Calculated properties

rubidium thallium cadmium selenide (RbTlCdSe₃) (C2/c)
functional: r²SCAN+rVV10
ρ: 5.50 g/cm3
energy above the convex hull of competing phases: 3 meV/atom
cohesive energy: 2.89 eV per atom

sodalite-type C4A3
functional: r2SCAN meta-GGA
ρ: 2.59 g/cm3
energy above the convex hull of competing phases: 38 meV/atom
cohesive energy: 6.19 eV per atom
experiment: density = 2.5 g/cm³ (sodalite type, single crystal, directly measured density)

BiO₂ (dibismuth tetroxide) (C2/c)
functional: r²SCAN+rVV10
ρ: 9.54 g/cm3
energy above the convex hull of competing phases: -13 meV/atom
cohesive energy: 3.92 eV per atom

Fe₆Si₂B (P6̄2m)
functional: r2SCAN meta-GGA
ρ: 6.94 g/cm3
energy above the convex hull of competing phases: -21 meV/atom
cohesive energy: 5.10 eV per atom
DOS(EF): 0.36 per eV per atom

thallium silver scandium telluride (TlAgSc₂Te₄) (Cmcm)
functional: r2SCAN meta-GGA
ρ: 6.41 g/cm3
energy above the convex hull of competing phases: 64 meV/atom
cohesive energy: 3.71 eV per atom

gadolinium bismuth iron oxide (GdBiFe₂O₆) (P2₁/m)
functional: r2SCAN meta-GGA
ρ: 8.14 g/cm3
cohesive energy: 5.37 eV per atom

In₂Bi₃ intermetallic (I4̄3d)
functional: r2SCAN meta-GGA
ρ: 8.72 g/cm3
energy above the convex hull of competing phases: 236 meV/atom
cohesive energy: 2.16 eV per atom
DOS(EF): 0.63 per eV per atom

Ni₂Be₂Ga intermetallic (I4/mmm)
functional: r2SCAN meta-GGA
ρ: 6.87 g/cm3
energy above the convex hull of competing phases: 87 meV/atom
cohesive energy: 4.27 eV per atom
DOS(EF): 0.39 per eV per atom